r2SCAN gives the (101) surface of Li3Sr3Ni4N4 (lithium strontium nickel nitride) [Immm, #71] (terminated by Sr over Ni2N2) a work function of 2.45 eV.